DFT-r2SCAN predicts that CePt2Sn2 in P4/nmm has a Fermi-level density of states of 0.58 per eV per atom.
DFT-r2SCAN predicts that Pd3Ag4Au4 in Amm2 has a Fermi-level density of states of 0.28 per eV per atom.